HSE06 on r2SCAN geometries predicts that an O atom (bonded to 2 Ga and 1 Zn; 2.59 Å from the defect) at an O vacancy holding one H (charge +1; as H on metal; the missing O was bonded to 1 Ga and 2 Zn; nearest metals Ga at 1.7 Å, Zn at 1.8 Å, Zn at 2.4 Å, Zn at 3.3 Å and Zn at 3.4 Å) in low-density non-crystalline InGaZnO<sub>4</sub> (mass density 5.53 g/cm³) (remark: such values missed their lab check; a learned potential made the glass) has a quadrupole coupling C_Q of ¹⁷O of 5.02 MHz.
HSE06 on r2SCAN geometries predicts that an O atom (bonded to 2 In and 1 Ga; 3.72 Å from the defect) at interstitial H (charge +1; as a hydroxyl; nearest metals Ga at 2.4 Å, Zn at 2.5 Å, Zn at 2.6 Å, Zn at 2.8 Å and Ga at 2.9 Å) in amorphous In-Ga-Zn-O (In:Ga:Zn = 1:1:2) (remark: such values missed their lab check; a learned potential made the glass; the sign means little, as η is near 1) has a quadrupole coupling C_Q of ¹⁷O of 4.27 MHz.
HSE06 on r2SCAN geometries predicts that an O atom (bonded to 3 Ga at 1.84 to 2.03 Å) in amorphous oxide of Ga and Zn in the atomic ratio 5:1 (quenched sample no. 1, free of defects) (remark: such values missed their lab check; a learned potential made the glass) has a quadrupole coupling C_Q of ¹⁷O of 5.51 MHz.
r2SCAN with semicore states predicts that an O atom (bonded to 1 In and 3 Zn at 1.93 to 2.14 Å) in amorphous In-Ga-Zn-O (In:Ga:Zn = 4:2:3) (quenched sample no. 6, free of defects) (remark: such values missed their lab check; a learned potential made the glass) has a quadrupole coupling C_Q of ¹⁷O of -1.73 MHz.
LAK on r2SCAN geometries gives an O atom (bonded to 2 Ga; 2.80 Å from the defect) at an O vacancy holding one H (charge -1; as H on metal; the missing O was bonded to 1 Ga and 3 Zn; nearest metals Ga at 1.5 Å, Zn at 1.7 Å, Zn at 1.8 Å, Zn at 2.0 Å and Ga at 3.3 Å) in amorphous oxide of Ga and Zn in the atomic ratio 1:1 (remark: such values missed their lab check; a learned potential made the glass; metals trap two of the electrons, and in HSE06 such forms are almost never as stable as charge +1; the sign means little, as η is near 1) a quadrupole coupling C_Q of ¹⁷O of 3.92 MHz.
HSE06 on r2SCAN geometries predicts that an O atom (bonded to 3 In and 1 Ga; 3.93 Å from the defect) at an O vacancy holding one H (charge +1; as H on metal; the missing O was bonded to 2 In and 1 Ga; nearest metals Ga at 1.9 Å, In at 2.0 Å, In at 2.1 Å, Ga at 3.4 Å and In at 3.6 Å) in amorphous oxide of In and Ga in the atomic ratio 2:1 (remark: such values missed their lab check; a learned potential made the glass) has a quadrupole coupling C_Q of ¹⁷O of 3.10 MHz.
LAK on r2SCAN geometries gives an O atom (bonded to 2 Ga and 1 Zn; 3.28 Å from the defect) at an O vacancy (charge +2; the missing O was bonded to 2 In and 2 Zn; nearest metals In at 2.0 Å, In at 2.2 Å, Zn at 2.7 Å, Zn at 3.2 Å and Zn at 3.7 Å) in amorphous In-Ga-Zn oxide (In:Ga:Zn = 1:3:2) (remark: such values missed their lab check; a learned potential made the glass) a quadrupole coupling C_Q of ¹⁷O of 5.56 MHz.
HSE06 on r2SCAN geometries gives an O atom (bonded to 1 In, 1 Ga and 1 Zn; 2.85 Å from the defect) at interstitial H (charge +1; as a hydroxyl; nearest metals Zn at 2.2 Å, Ga at 2.5 Å, In at 2.6 Å, In at 2.9 Å and In at 2.9 Å) in amorphous In-Ga-Zn oxide (In:Ga:Zn = 3:1:2) (remark: such values missed their lab check; a learned potential made the glass) a quadrupole coupling C_Q of ¹⁷O of 5.01 MHz.
HSE06 on r2SCAN geometries gives an O atom (bonded to 2 In and 2 Ga; 3.49 Å from the defect) at interstitial H (charge +1; as a hydroxyl; nearest metals In at 2.7 Å, In at 2.7 Å, In at 2.8 Å, In at 3.2 Å and Ga at 3.4 Å) in amorphous In-Ga-Zn-O (In:Ga:Zn = 2:1:1) (remark: such values missed their lab check; a learned potential made the glass) a quadrupole coupling C_Q of ¹⁷O of 3.40 MHz.
HSE06 on r2SCAN geometries predicts that an O atom (bonded to 1 In and 3 Zn; 2.61 Å from the defect) at an O vacancy (charge +2; the missing O was bonded to 2 In and 1 Zn; nearest metals Zn at 2.1 Å, In at 2.4 Å, In at 2.4 Å, Zn at 3.0 Å and In at 3.3 Å) in amorphous In-Ga-Zn-O (In:Ga:Zn = 5:1:6) (remark: such values missed their lab check; a learned potential made the glass; includes a lasting rearrangement of the glass) has a quadrupole coupling C_Q of ¹⁷O of 4.90 MHz.
HSE06 on r2SCAN geometries gives an O atom (bonded to 2 In and 2 Zn; 3.47 Å from the defect) at an O vacancy holding one H (charge +1; as H on metal; the missing O was bonded to 2 In and 1 Zn; nearest metals In at 1.9 Å, In at 2.2 Å, Zn at 3.0 Å, Ga at 3.2 Å and In at 3.7 Å) in amorphous In-Ga-Zn-O (In:Ga:Zn = 3:1:1) (remark: such values missed their lab check; a learned potential made the glass; includes a lasting rearrangement of the glass) a quadrupole coupling C_Q of ¹⁷O of 2.55 MHz.
LAK on r2SCAN geometries gives an O atom (of a hydroxyl; neighbours Ga at 1.86 Å (which has 4 O), Zn at 1.91 Å (4 O); H at 1.005 Å; 1.0 Å from the defect) at interstitial H (charge +1; as a hydroxyl; nearest metals Zn at 2.4 Å, Ga at 2.5 Å, Zn at 2.6 Å, Zn at 2.8 Å and Zn at 2.9 Å) in amorphous In-Ga-Zn-O (In:Ga:Zn = 1:3:6) (remark: such values missed their lab check; a learned potential made the glass) a quadrupole coupling C_Q of ¹⁷O of 5.70 MHz and a field-gradient asymmetry η of 0.82.